Within DFT-LDA, a Se-for-Sb substitution (Se_Sb) in InGa4As4Sb (Imm2) (1 in 5) (remark: doubtful: it includes the strain energy of another functional's geometry) is found to have a substitution energy of -0.5 eV.
H substituting for O (site 1 of 6) in TaNbO5 (C2) (1 in 20) was studied in optB88-vdW (remark: doubtful: it includes the strain energy of another functional's geometry), where its substitution energy equals 5.2 eV.
Within DFT (PBEsol), a Sc-for-Pb substitution (Sc_Pb) in beta-PbO2 (1 in 8) (remark: doubtful) is found to have a substitution energy of -5.0 eV.
A Se-for-S substitution (Se_S) (3-fold site) in Chevrel-phase Mo3S4 (1 in 16) was studied in PET-OMat-S (machine-learned potential), where its substitution energy equals 0.2 eV.